{"formula": "amorphous SiO2 with 4.1 OH per nm²", "case": "Mo(C6H6)2 adsorbed on a full inhibitor layer of acetic acid (bound by AcOH + OH* → C2H3O2* + H2O; 3.4 per nm²), 1.45 nm² cell", "xc": "transition-state theory on rev-vdW-DF2//r2SCAN+rVV10", "remark": "not checked against measurements; a structure isn't fully relaxed; one patch of a glass that a learned potential made; the slab has a lower form; with estimated vibrations", "Arrhenius activation energy E_a,des for desorption of the intact molecule, T = 250 °C [eV]": 0.51, "150 °C rate constant for desorption as the intact molecule, as log10(k/s⁻¹)": 10.3, "250 °C rate constant for desorption as the intact molecule, as log10(k/s⁻¹)": 11.5, "350 °C rate constant for desorption as the intact molecule, as log10(k/s⁻¹)": 12.3}
{"formula": "amorphous Si₃N₄ with surface densities of 4.3 NH₂ and 4.3 NH per nm²", "case": "tricarbonyl(1,3-cyclohexadiene)ruthenium adsorbed on a full inhibitor layer of acetic acid (bound by AcOH + NH2* → C2H3O2* + NH3; 4.3 per nm²), less one molecule per cell,, 1.16 nm² cell", "xc": "transition-state theory on optB88-vdW//r2SCAN+rVV10", "remark": "not checked against measurements; one patch of a glass that a learned potential made; the slab has a lower form; with estimated vibrations", "Arrhenius activation energy E_a,des for desorption of the intact molecule, T = 250 °C [eV]": 0.86, "150 °C rate constant for desorption as the intact molecule, as log10(k/s⁻¹)": 7.8, "250 °C rate constant for desorption as the intact molecule, as log10(k/s⁻¹)": 9.8, "350 °C rate constant for desorption as the intact molecule, as log10(k/s⁻¹)": 11.1}
{"formula": "amorphous Al₂O₃ surface with an OH density of 7.2 nm⁻²", "case": "MoO2Cl2 adsorbed on a full inhibitor layer of pyridine (bound by pyridine → pyridine*; 0.9 per nm²), 1.11 nm² cell", "xc": "transition-state theory on r2SCAN+rVV10", "remark": "not checked against measurements; one patch of a glass that a learned potential made; the slab has a lower form; with estimated vibrations", "Arrhenius activation energy E_a,des for desorption of the intact molecule, T = 400 °C [eV]": 1.63, "log₁₀ of the Arrhenius prefactor for desorption of the intact molecule, in s⁻¹, at 400 °C": 17.3, "250 °C rate constant for desorption as the intact molecule, as log10(k/s⁻¹)": 1.6, "400 °C rate constant for desorption as the intact molecule, as log10(k/s⁻¹)": 5.1, "550 °C rate constant for desorption as the intact molecule, as log10(k/s⁻¹)": 7.3}
{"formula": "bare tungsten(110)", "case": "dichlorobis(cyclopentadienyl)hafnium adsorbed on a full inhibitor layer of acetylacetone (enol) (bound by Hacac → C5H7O2* + ½ H2; 2.7 per nm²), less one molecule per cell,, 1.48 nm² cell", "xc": "transition-state theory on optB88-vdW//r2SCAN+rVV10", "remark": "not checked against measurements; with estimated vibrations", "Arrhenius activation energy E_a,des for desorption of the intact molecule, T = 250 °C [eV]": 1.68, "150 °C rate constant for desorption as the intact molecule, as log10(k/s⁻¹)": -1.3, "250 °C rate constant for desorption as the intact molecule, as log10(k/s⁻¹)": 2.6, "350 °C rate constant for desorption as the intact molecule, as log10(k/s⁻¹)": 5.2}